DFT results

compound & symmetry & case & theory & net spin on the atom (in its Voronoi cell) [electrons] \\
\hline
diamond cubic Si & Fd$\bar{3}$m & substitutional Ir impurity, charge 0, spin 1/2, about C3v symmetry, nucleus: Ir with 4 Si at 2.31 to 2.34 Å, part of the defect and with the most spin & DD-PBE0 on HSE06 geometries & 0.222 \\